Simulation summary

## γ-Li3AsO4 in Pnma, +1.5% biaxial strain in the (001) plane
PBE results
volume: 11 Å³/atom

## Nb2CN in Pm
r2SCAN results
shortest distance from Nb to its first shell of neighbours: 2.110 Å
longest distance from Nb to its first shell of neighbours: 2.361 Å